orthorhombic Rb2PbTe2 [Ibam], neutral point defect V_Te, 30-atom cell, from the pure elements | DFT (r2SCAN) | formation enthalpy 2.38 eV
rhombohedral Sr3Al2Hf3O12 [R3], neutral point defect Hf_Al (site 2 of 2), 40-atom cell, from the pure elements | DFT (r2SCAN) (remark: doubtful) | formation enthalpy 0.65 eV
tetragonal CuGa4Al [I4/mcm], neutral point defect Cu_i, 24-atom cell, from the pure elements | PET-OMat-S (machine-learned potential) | formation enthalpy 0.30 eV
trigonal Ta3V8Au [P3m1], neutral point defect Vac_V (site 3 of 4), 36-atom cell, from the pure elements | DFT-PBEsol | formation enthalpy 2.44 eV
monoclinic Y6C2N [C2/m], neutral point defect C_N, 36-atom cell, from the pure elements | hybrid DFT (HSE06) (remark: doubtful: it includes the strain energy of another functional's geometry) | formation enthalpy 2.28 eV
cubic Pa3P4 [I-43d], neutral point defect V_Pa, 28-atom cell, Pa-rich | r²SCAN-L (remark: doubtful: it includes the strain energy of another functional's geometry) | formation enthalpy 3.68 eV
Sr3IrO6 [P21/c], neutral O vacancy (site 1 of 3), 40-atom cell, from the pure elements | hybrid DFT (HSE06) (remark: not the ground state; doubtful: it includes the strain energy of another functional's geometry) | formation enthalpy 2.81 eV
trigonal Ba3ScFe2O9 [P-3m1], neutral point defect Sc_Ba (site 2 of 2), 30-atom cell, from the pure elements | DFT (r2SCAN) | formation enthalpy -1.66 eV